Simulation summary

HSEsol predicts that BaSrRuHfO6 [F-43m] has a total magnetic moment per atom of 0.2 Bohr magnetons per atom.
DFT-PBE predicts that V6W6Fe [R-3m] has a total magnetic moment per atom of 0.0 Bohr magnetons per atom.
DFT (LDA) predicts that BaMnSb2 [I4/mmm] (+1% biaxial strain in the (001) plane) has a total magnetic moment per atom of 0.0 Bohr magnetons per atom.
DFT-PBEsol predicts that FeMo2 [P-3m1] (P-3m1 order with 50% unlike pairs) has a total magnetic moment per atom of 0.8 Bohr magnetons per atom.
DFT-PBE gives Fe3Co2Pt7 [P-4m2] a total magnetic moment per atom of 1.3 Bohr magnetons per atom.
DFT (r2SCAN) gives MnSnTa2O8 [C2/m] (spins ferromagnetic) a total magnetic moment per atom of 0.4 Bohr magnetons per atom.
DFT-PBE gives IrCrO4 [Cmmm] (remark: not the ground state) a total magnetic moment per atom of 0.0 Bohr magnetons per atom.
r2SCAN+rVV10 predicts that VOTe [Pmn2_1] has a total magnetic moment per atom of 0.6 Bohr magnetons per atom.